DFT results

Crystal & Symmetry & System & Method & Result \\
\hline
SbGaSe2Te & C2/m, monoclinic & +3% (100) biaxial strain & r²SCAN+D3(BJ) & first-shell Se bond distance (max.) 2.848 angstrom; strain perpendicular to the (100) plane -3.296 % \\
Cr2SeTe & Pmn21, orthorhombic & +1.6% uniaxial strain parallel to [100] & DFT (PBEsol) & first-shell Se bond distance (max.) 2.609 angstrom; average lateral strain -0.697 % \\
Ge2Sb2Se2Te3 & Cm & +0.75% biaxial strain in the (100) plane & DFT (PBEsol) & first-shell Se bond distance (max.) 3.282 angstrom; strain perpendicular to the (100) plane -0.203 % \\
Pb5Se3Te2 & C2/m, monoclinic & +1% (001) biaxial strain & DFT (PBEsol) & first-shell Se bond distance (max.) 3.115 angstrom; strain perpendicular to the (001) plane -0.761 % \\
ZrSSe & C2/m, monoclinic & +0.75% uniaxial strain parallel to [010] & PBE+D3(BJ) & first-shell Se bond distance (max.) 2.703 angstrom; average lateral strain -0.132 % \\
Cu3NbSe2S2 & Cmm2 & -0.5% biaxial strain in the (001) plane & r2SCAN meta-GGA & first-shell Se bond distance (max.) 2.476 angstrom; strain perpendicular to the (001) plane 0.168 % \\
In2SeS & Pm, monoclinic & -2% uniaxial strain parallel to [100] & PBE+D3(BJ) & first-shell Se bond distance (max.) 2.646 angstrom; average lateral strain 0.572 % \\
Ca2SeSO6 & Pmn21 & - & DFT (PBE) & first-shell Se bond distance (max.) 1.727 angstrom \\
Pd2TeSe3 & P21, monoclinic & -1% uniaxial strain parallel to [001] & DFT (PBEsol) & first-shell Se bond distance (max.) 2.661 angstrom; average lateral strain 0.371 % \\
Sn2Ge2SSe3 & Pm & -1% biaxial strain in the (001) plane & r²SCAN+rVV10 & first-shell Se bond distance (max.) 2.759 angstrom; strain perpendicular to the (001) plane 0.527 % \\
Ge4SSeTe2 & Pm, monoclinic & -1% (010) biaxial strain & DFT (PBEsol) & first-shell Se bond distance (max.) 3.109 angstrom \\
MoReS2Se2 & Pm, monoclinic & -2.4% (001) biaxial strain & PBE+D3(BJ) & first-shell Se bond distance (max.) 2.568 angstrom; strain perpendicular to the (001) plane 1.298 % \\
MnNiSSe & Pmc21, orthorhombic & -0.5% uniaxial strain parallel to [100] & DFT (PBEsol) & first-shell Se bond distance (max.) 2.469 angstrom \\
Nb2TiVSe8 & C2/m & -0.75% biaxial strain in the (001) plane & DFT (PBEsol) & first-shell Se bond distance (max.) 2.572 angstrom; strain perpendicular to the (001) plane 0.385 % \\
WMo3SeTe7 & Pm & +0.5% uniaxial strain along [100] & PBE+D3(BJ) & first-shell Se bond distance (max.) 2.679 angstrom; average lateral strain -0.170 % \\
P4S3Se3 & Cm & +1.2% biaxial strain in the (001) plane & PBE+D3(BJ) & first-shell Se bond distance (max.) 2.586 angstrom; strain perpendicular to the (001) plane -0.729 % \\